{"formula": "amorphous indium-zinc oxide (2:1 In:Zn)", "case": "In atom (bonded to 5 O and 1 H; to 6 O without the defect; 1.88 Å from the defect) at an O vacancy holding two H (charge 0; as two H on metals; the missing O was bonded to 2 In and 2 Zn; nearest metals Zn at 2.1 Å, In at 2.3 Å, In at 2.5 Å, In at 3.0 Å and Zn at 3.3 Å)", "xc": "r2SCAN", "remark": "such values missed their lab check, which had only other elements; a learned potential made the glass; includes a lasting rearrangement of the glass", "¹¹⁵In NQCC (C_Q) [MHz]": -165, "ηQ": 0.51}
{"formula": "amorphous indium-gallium oxide (2:1 In:Ga)", "case": "In atom (bonded to 5 O; 3.20 Å from the defect) at an O vacancy holding one H (charge +1; as H on metal; the missing O was bonded to 1 In and 2 Ga; nearest metals In at 1.6 Å, Ga at 1.9 Å, Ga at 3.2 Å, In at 3.2 Å and Ga at 3.3 Å)", "xc": "r2SCAN", "remark": "such values missed their lab check, which had only other elements; a learned potential made the glass; includes a lasting rearrangement of the glass", "¹¹⁵In NQCC (C_Q) [MHz]": -233, "ηQ": 0.30}
{"formula": "amorphous In2O3", "case": "In atom (bonded to 6 O at 2.09 to 2.37 Å), defect-free, quenched sample 5", "xc": "HSE06 on r2SCAN geometries", "remark": "such values missed their lab check, which had only other elements; a learned potential made the glass", "¹¹⁵In NQCC (C_Q) [MHz]": 186}
{"formula": "amorphous indium-zinc oxide (5:1 In:Zn)", "case": "In atom (bonded to 5 O; to 6 O without the defect; 2.48 Å from the defect) at an O vacancy holding two H (charge +2; as one H on metal and a hydroxyl; the missing O was bonded to 2 In and 1 Zn; nearest metals Zn at 1.8 Å, In at 2.2 Å, In at 2.5 Å, In at 3.4 Å and In at 3.4 Å)", "xc": "LAK on r2SCAN geometries", "remark": "such values missed their lab check, which had only other elements; a learned potential made the glass", "¹¹⁵In NQCC (C_Q) [MHz]": -255}
{"formula": "amorphous InGaZnO4 (cooled at 270 K/ps)", "case": "In atom (bonded to 6 O; 3.73 Å from the defect) at an O vacancy holding one H (charge -1; as H on metal; the missing O was bonded to 1 In, 1 Ga and 2 Zn; nearest metals Ga at 1.7 Å, Zn at 1.9 Å, In at 2.1 Å, Zn at 2.2 Å and Zn at 3.4 Å)", "xc": "LAK on r2SCAN geometries", "remark": "such values missed their lab check, which had only other elements; a learned potential made the glass; metals trap two of the electrons, and in HSE06 such forms are almost never as stable as charge +1", "¹¹⁵In NQCC (C_Q) [MHz]": -120}
{"formula": "non-crystalline In–Ga–Zn oxide with [In]:[Ga]:[Zn] = 10:1:1", "case": "In atom (bonded to 5 O; 3.66 Å from the defect) at an O vacancy (charge +2; the missing O was bonded to 2 In and 1 Zn; nearest metals In at 2.4 Å, Zn at 2.5 Å, In at 2.6 Å, In at 3.3 Å and In at 3.6 Å)", "xc": "r2SCAN", "remark": "such values missed their lab check, which had only other elements; a learned potential made the glass; the structure isn't a minimum in HSE06; includes a lasting rearrangement of the glass", "¹¹⁵In NQCC (C_Q) [MHz]": 100, "ηQ": 0.80}
{"formula": "amorphous indium-zinc oxide (1:1 In:Zn)", "case": "In atom (bonded to 6 O; 3.54 Å from the defect) at interstitial H (charge -1; as H on metal; nearest metals Zn at 1.7 Å, Zn at 1.8 Å, Zn at 2.8 Å, Zn at 3.1 Å and In at 3.5 Å)", "xc": "r2SCAN", "remark": "such values missed their lab check, which had only other elements; a learned potential made the glass; usually not the lowest form at this charge", "¹¹⁵In NQCC (C_Q) [MHz]": -126, "ηQ": 0.21}
{"formula": "non-crystalline In–Ga–Zn oxide with [In]:[Ga]:[Zn] = 4:1:1", "case": "In atom (bonded to 6 O; 2.98 Å from the defect) at interstitial H (charge +1; as a hydroxyl; nearest metals In at 2.5 Å, In at 2.5 Å, In at 2.8 Å, In at 3.0 Å and In at 3.3 Å)", "xc": "r2SCAN", "remark": "such values missed their lab check, which had only other elements; a learned potential made the glass", "¹¹⁵In NQCC (C_Q) [MHz]": 127, "ηQ": 0.48}
{"formula": "non-crystalline In–Ga–Zn oxide with [In]:[Ga]:[Zn] = 5:1:3", "case": "In atom (bonded to 5 O; 3.41 Å from the defect) at an O vacancy holding two H (charge 0; as two H on metals; the missing O was bonded to 2 In, 1 Ga and 1 Zn; nearest metals Zn at 2.1 Å, Ga at 2.1 Å, In at 2.2 Å, In at 2.3 Å and In at 3.4 Å)", "xc": "LAK on r2SCAN geometries", "remark": "such values missed their lab check, which had only other elements; a learned potential made the glass", "¹¹⁵In NQCC (C_Q) [MHz]": 175}
{"formula": "non-crystalline In–Ga–Zn oxide with [In]:[Ga]:[Zn] = 3:2:1", "case": "In atom (bonded to 5 O at 2.06 to 2.27 Å), defect-free, quenched sample 3", "xc": "HSE06 on r2SCAN geometries", "remark": "such values missed their lab check, which had only other elements; a learned potential made the glass", "¹¹⁵In NQCC (C_Q) [MHz]": -280}
{"formula": "non-crystalline In–Ga–Zn oxide with [In]:[Ga]:[Zn] = 1:3:2", "case": "In atom (bonded to 5 O; to 6 O without the defect; 2.25 Å from the defect) at an O vacancy (charge +2; the missing O was bonded to 1 In and 2 Ga; nearest metals In at 2.2 Å, Ga at 2.4 Å, Ga at 2.8 Å, Ga at 2.9 Å and Zn at 3.0 Å)", "xc": "HSE06 on r2SCAN geometries", "remark": "such values missed their lab check, which had only other elements; a learned potential made the glass", "¹¹⁵In NQCC (C_Q) [MHz]": -271}
{"formula": "amorphous In-Ga-Zn oxide (In:Ga:Zn = 3:1:2)", "case": "In atom (with a share of the trapped electrons; neighbours O at 2.15, 2.21, 2.24, 2.28 and 2.40 Å; nearest metal In at 2.78 Å; 2.86 Å from the defect) at interstitial H (charge -1; as a hydroxyl; nearest metals Ga at 2.3 Å, Zn at 2.5 Å, In at 2.6 Å, In at 2.8 Å and Zn at 2.8 Å)", "xc": "HSE06 on r2SCAN geometries", "remark": "such values missed their lab check, which had only other elements; a learned potential made the glass; it may ionize in a larger cell; metals trap two of the electrons, and in HSE06 such forms are almost never as stable as charge +1", "¹¹⁵In NQCC (C_Q) [MHz]": -269, "ηQ": 0.84}
{"formula": "non-crystalline In–Ga–Zn oxide with [In]:[Ga]:[Zn] = 2:1:2", "case": "In atom (bonded to 6 O; 3.17 Å from the defect) at an O vacancy holding two H (charge +2; as one H on metal and a hydroxyl; the missing O was bonded to 2 In and 1 Zn; nearest metals In at 1.8 Å, Zn at 2.5 Å, Zn at 2.7 Å, In at 2.8 Å and Zn at 3.2 Å)", "xc": "r2SCAN", "remark": "such values missed their lab check, which had only other elements; a learned potential made the glass; the structure isn't a minimum in HSE06; includes a lasting rearrangement of the glass", "¹¹⁵In NQCC (C_Q) [MHz]": -261, "ηQ": 0.34}
{"formula": "amorphous indium-gallium oxide (1:2 In:Ga)", "case": "In atom (bonded to 5 O; 3.69 Å from the defect) at an O vacancy holding one H (charge -1; as H on metal; the missing O was bonded to 2 In and 2 Ga; nearest metals In at 1.8 Å, Ga at 2.0 Å, In at 2.1 Å, Ga at 2.5 Å and Ga at 3.7 Å)", "xc": "LAK on r2SCAN geometries", "remark": "such values missed their lab check, which had only other elements; a learned potential made the glass; metals trap two of the electrons, and in HSE06 such forms are almost never as stable as charge +1", "¹¹⁵In NQCC (C_Q) [MHz]": 176}
{"formula": "amorphous indium-zinc oxide (1:2 In:Zn)", "case": "In atom (bonded to 5 O; 3.64 Å from the defect) at interstitial H (charge +1; as a hydroxyl; nearest metals Zn at 2.3 Å, Zn at 2.4 Å, In at 2.5 Å, Zn at 2.5 Å and Zn at 2.6 Å)", "xc": "r2SCAN", "remark": "such values missed their lab check, which had only other elements; a learned potential made the glass", "¹¹⁵In NQCC (C_Q) [MHz]": 115, "ηQ": 0.34}
{"formula": "amorphous indium-zinc oxide (1:3 In:Zn)", "case": "In atom (bonded to 6 O; 2.60 Å from the defect) at interstitial H (charge +1; as a hydroxyl; nearest metals Zn at 2.4 Å, Zn at 2.4 Å, Zn at 2.6 Å, In at 2.6 Å and In at 2.9 Å)", "xc": "LAK on r2SCAN geometries", "remark": "such values missed their lab check, which had only other elements; a learned potential made the glass", "¹¹⁵In NQCC (C_Q) [MHz]": -165}